Computed values

## rhombohedral TlBiPo2 in No. 166
DFT-HSE06 results
calculated smallest direct band-gap energy E_g,dir: 0.19 eV